Computed values

Cu2ClBr (space group P3m1) / DFT-PBE / hole mass (harmonic mean over directions): 0.669 m_e
anatase titanium dioxide (space group I41/amd), at a pressure of 9 GPa / DFT-PBE / hole mass (harmonic mean over directions): 1.418 m_e [expt.: TiO2 (anatase, I41/amd) at ambient pressure: hole mass = 0.8 m_e]
CdZn4S5 (space group P3m1), +1% biaxial strain in the (0001) plane / DFT-PBEsol / hole mass (harmonic mean over directions): 0.603 m_e / energy relative to the unstrained cell: 1.411 meV/atom / mean in-plane stress, positive in tension: 1.307 GPa
BiInSb4Te9, 2D sheet, ε_biax = -0.8% in plane / DFT-PBEsol / hole mass (harmonic mean over directions): 0.345 m_e / energy relative to the unstrained cell: 0.977 meV/atom / mean in-plane stress, positive in tension: -0.621 N/m
RbAlPBr (space group Cc), (100)-plane biaxial strain: +1.5% / PBE+D3(BJ) / hole mass (harmonic mean over directions): 2.118 m_e / energy relative to the unstrained cell: 1.333 meV/atom / mean in-plane stress, positive in tension: 0.473 GPa
BaZnNF (space group P4/nmm) / DFT-PBE (remark: doubtful) / hole mass (harmonic mean over directions): 0.852 m_e
MnBiSbTe4, sheet / DFT-PBE / hole mass (harmonic mean over directions): 0.391 m_e / largest spin moment on one atom: 4.084 μB
Mo2SSe3 (space group P3m1), shear strain of +1.5% between the [1-100] and [11-20] directions / DFT (LDA) / hole mass (harmonic mean over directions): 0.883 m_e / energy relative to the unstrained cell: 1.036 meV/atom / shear stress: 1.156 GPa